| Formula | Symmetry | Case | Theory | Remark | Result |
|---|---|---|---|---|---|
| wurtzite AlN | P63mc | Ta on Al's site, neutral, 2 unpaired electrons, 1e20 defects/cm³, averaged over directions | r2SCAN + T-matrix and Boltzmann transport | this method missed its lab check; leaves out scattering by the defect's spin or reorientation | relative reduction in κph (300 K) 70 %; defect-induced thermal resistivity at room temperature 6.7 m K/kW |
| gas-phase dissociative electron attachment e⁻ + La(vinyl)Cl2 → LaCl2⁻ + C2H3 | - | - | ωB97M-V//ωB97X-D3(BJ) | not checked against measurements | thermochemical threshold Eth(0 K) 2.27 eV |
| La-doped wurtzite AlN with La on 8.33% of cation sites | - | (0001) layer biaxially strained by +3%, one quasi-random Al44La4N48 structure, one polar domain | DFT-LDA | not checked against measurements | piezoelectric tensor element e33 2.41 C m⁻²; piezoelectric tensor element e31 -0.53 C m⁻²; piezoelectric tensor element e15 -0.28 C m⁻²; effective thin-film piezoelectric coefficient e31,f -1.58 C m⁻² |
| the reaction SiHCl3* → SiCl3* + H* on Ru(0001) | - | - | rev-vdW-DF2 | not checked against measurements | ΔrE for separately adsorbed species -2.09 eV |
| aqueous-phase scission of the tin–oxygen bond in Sn(OH)3-OSn(OH)3 (a molecular model for SnO2) by the F⁻ ion | - | 6 additional explicit water molecules, 1 M etchant, pathway in which the metal first binds the incoming group | r2SCAN-D4/SMD//B3LYP-D4 | this method missed its lab check; rough, as its top isn't a saddle; a lower path may exist; the metal has fewer neighbors than in many solids, so may react far more easily than its film; the metal may hold too few waters; ωB97M-V's barriers on metals are below measured ones; forms with a further bridge, which can be much lower, were left out | activation free energy at 25 °C (largest rise from the reactants or any earlier minimum) 85.1 kJ/mol; lg(k/s⁻¹) per bond from Eyring theory at 25 °C and c(etchant) = 1 mol/L -2.1 |
| tetragonal ZrIn3 | #139 | - | r2SCAN + Boltzmann transport with electron-phonon scattering | this method missed its lab check | electron-phonon resistivity at 295 K along [100] 12.8 μΩ·cm; phonon-limited electrical resistivity along c at 295 K 32.7 μΩ·cm; phonon-limited electrical resistivity at 295 K from the direction-averaged conductivity 16.1 μΩ·cm; λ_mfp at 295 K, from ρλ/ρe-ph 13.7 nm |
| reaction Mo(acac)* → Mo* + acac* on Mo(321) | - | acac: acetylacetonate | RPBE//rev-vdW-DF2 | this method puts whole depositions too far uphill | ΔrE for separately adsorbed species -0.22 eV |
| amorphous oxide with a metal composition of In:Ga:Zn = 4:1:1 | - | In atom (bonded to 6 O and 1 H; to 6 O without the defect; 2.05 Å from the defect) at interstitial H (charge -1; as H on metal; nearest metals In at 1.7 Å, In at 2.1 Å, In at 3.1 Å, Ga at 3.2 Å and Ga at 3.4 Å) | r2SCAN meta-GGA | not checked against measurements; a learned potential made the glass; usually not the lowest form at this charge; without the cell's charged background, about 0.2 eV higher per unit of positive charge; with the core hole its sign may differ | initial-state In 1s core-level binding energy shift relative to the In average in the defect-free film 0.21 eV; defect-induced initial-state shift in the In 1s binding energy of the same atom 0.10 eV |
| monoclinic Ga2O3 | - | arsenic-on-oxygen substitution, threefold-coordinated O site with two tetrahedral Ga neighbors, +1 charge state, free-carrier scattering neglected, defect concentration 1×10²⁰ cm⁻³ | HSE06 (partly with r2SCAN force constants) + T-matrix and Boltzmann transport | the same calculation in r2SCAN missed its lab check on dopants that give free carriers; the defect's scattering is probably a little low; the longest shear waves are probably too slow | average inverse phonon lifetime due to defects at 1 THz 0.55 ns⁻¹ |
| L12 Ni3Ge | - | crystal structure from r2SCAN | r2SCAN + spin-orbit coupling | - | ballistic conductance per unit area across the (001) plane 0.264 ×10¹⁵ S/m²; ballistic conductance per unit area across the (110) plane 0.295 ×10¹⁵ S/m²; ballistic conductance per unit area across the (111) plane 0.297 ×10¹⁵ S/m² |
| amorphous In-Zn oxide (In:Zn = 1:2) | - | O atom (neighbours Zn at 2.08 Å (which has 5 O), Zn at 2.09 Å (4 O), In at 2.12 Å (5 O), In at 2.12 Å (6 O); 2.42 Å from the defect) at interstitial H (charge 0; as H on metal; nearest metals Zn at 1.8 Å, Zn at 1.8 Å, Zn at 1.9 Å, Zn at 2.8 Å and In at 3.2 Å) | HSE06 on r2SCAN geometries | a learned potential made the glass; this form is never the stable one in HSE06 | local s spin magnetization inside the PAW sphere 0.004 electrons; p-projected spin density integrated over the atomic PAW sphere 0.082 electrons |
| bare α-Al2O3(0001) | - | ordered monolayer of the sulfonic acid C6H6O3S (R-SO3H → RSO3* + H*, R = phenyl, H* on a surface anion), 5.11 molecules per nm², 2 per cell | BEEF-vdW on rev-vdW-DF2 geometries | this kind of calculation missed its lab check; such changes were mostly too negative; includes a rearrangement of the surface | ΔΦ (vacuum level shift, no band bending) -2.84 eV |
| clean Rh(111) surface | - | O atom (in H2O; bonded to 2 H, and to Rh of the surface) of reacted H2O2 (split into O (on Rh) and H2O (on Rh)), coverage 1.01 × 10¹⁴ cm⁻² | r2SCAN ΔSCF on r2SCAN+rVV10 geometries | other products may be lower | oxygen 1s electron binding energy below the Fermi level after calibration against a single experimental peak 533.16 eV |
| W in place of one Pd atom in the top plane of the Pd(100) surface | - | - | r2SCAN+rVV10 on rescaled rev-vdW-DF2 geometries | the same calculation in rev-vdW-DF2 missed its lab check on pure metals | substitution energy E_sub (W on the Pd site, elemental solid reference states) -0.29 eV; energy of segregation from the corresponding site 3.9 Å deep to this site (negative if favorable) 1.14 eV |
| CoSi2 | Fm-3m | Li on Si's site | r2SCAN meta-GGA | not checked against measurements | solution energy of Li relative to bulk Li and bulk Si 1.60 eV |
| two-atom system of uncharged Ga and Nb in free space | - | lowest electronic state identified | scalar-relativistic r2SCAN | - | energy of the second-lowest electron configuration found relative to the lowest at r = 1 Å 0.79 eV; energy of the second-lowest electron configuration found relative to the lowest at r = 1.1 Å 0.85 eV; energy of the second-lowest electron configuration found relative to the lowest at r = 1.2 Å 0.82 eV; energy of the second-lowest electron configuration found relative to the lowest at r = 1.3 Å 0.68 eV; energy of the second-lowest electron configuration found relative to the lowest at r = 1.4 Å 0.15 eV; energy of the second-lowest electron configuration found relative to the lowest at r = 1.5 Å 0.29 eV |